wurtzite GaN (No. 186), Li substitutional on Ga neighboring a S substitutional on N, net spin 1 μB at charge 0 and 0 μB at charge -1; DD-r²SCAN + one-dimensional multiphonon theory with HSE06 coupling (remark: the carrier changes its orbital on the way; from an extrapolated curve; near or past the s-wave limit, so it only shows fast capture; such values missed their lab check badly, and real capture can be far faster); direct multiphonon-emission cross section for valence-band hole capture at room temperature, q = -1: 1.3e-13 cm²
monoclinic ZrO2, Se substitutional on O, on the O site with 3 Zr neighbours at a mean 2.09 Å, net spin 1 μB at charge +1 and 0 μB at charge 0; HISS + one-dimensional multiphonon theory with HSE06 coupling (remark: it has rearranged away from the named sites; one charge is never the lowest (negative U); the host also self-traps holes; from an extrapolated curve; such values missed their lab check badly, and real capture can be far faster); direct multiphonon-emission cross section for valence-band hole capture at room temperature, q = 0: 2.7e-22 cm²